DFT results

formula; symmetry; system; method; result
triclinic Ag5In2Sn2; No. 2; (010) face, slab thickness = 10.2 Å; DFT (PBEsol); "mean NN distance 2.848 Å; film thickness measured between the outermost atomic centers 8.153 Å; smallest interatomic separation 2.784 Å"
Co3Zn2Ge2; -; (0001) film, about 13 Å thick (on the ordered crystal's own axes), with Ag for the outermost Zn; DFT (PBEsol); "mean NN distance 2.412 Å; thickness between the outermost atoms 11.83 Å; minimum distance d_min from a substitution site to any atom in the rest of the slab 2.686 Å"
orthorhombic GaAlNAs; No. 31; (100) face, slab thickness = 3.5 Å; r2SCAN meta-GGA; "mean NN distance 1.960 Å; film thickness measured between the outermost atomic centers 2.953 Å; smallest interatomic separation 1.789 Å"
TaCoNi2; -; (100) film, about 7 Å thick, with Ru for the outermost Co; DFT (PBEsol); "mean NN distance 2.498 Å; thickness between the outermost atoms 5.641 Å; minimum distance d_min from a substitution site to any atom in the rest of the slab 2.521 Å"
Cs2In2As2S; -; (110) film, about 12 Å thick (on the ordered crystal's own axes), with Rb for the outermost Cs; DFT (PBEsol); "mean NN distance 2.777 Å; thickness between the outermost atoms 11.48 Å; minimum distance d_min from a substitution site to any atom in the rest of the slab 3.221 Å"
tetragonal SrPt2GaGe; No. 129; (100) face, slab thickness = 6.5 Å; r2SCAN meta-GGA; "mean NN distance 2.633 Å; film thickness measured between the outermost atomic centers 4.669 Å; smallest interatomic separation 2.437 Å"
Y2NiSi2; C2/m; (010) surface, 8.3 Å film; r2SCAN meta-GGA; "mean NN distance 2.547 Å; film thickness measured between the outermost atomic centers 6.396 Å; smallest interatomic separation 2.235 Å"
rhombohedral In3Se; No. 166; (10-10) face, slab thickness = 5.7 Å; r2SCAN meta-GGA; "mean NN distance 2.922 Å; film thickness measured between the outermost atomic centers 5.420 Å; smallest interatomic separation 2.719 Å"
VWMoGe6; Fmm2; (100) surface, 7.0 Å film; r2SCAN meta-GGA; "mean NN distance 2.597 Å; film thickness measured between the outermost atomic centers 4.848 Å; smallest interatomic separation 2.542 Å"
rhombohedral RbTmO2; No. 166; (11-20) face, slab thickness = 3.4 Å; DFT (PBEsol); "mean NN distance 2.256 Å; film thickness measured between the outermost atomic centers 2.257 Å; smallest interatomic separation 2.075 Å"
Ca2Rh6B; Fm-3m; (111) surface, 9.3 Å film; r2SCAN meta-GGA; "mean NN distance 2.257 Å; film thickness measured between the outermost atomic centers 7.775 Å; smallest interatomic separation 2.069 Å"
orthorhombic Sr2Pd2Ga; No. 43; (100) face, slab thickness = 10.1 Å; DFT (PBEsol); "mean NN distance 2.718 Å; film thickness measured between the outermost atomic centers 9.503 Å; smallest interatomic separation 2.465 Å"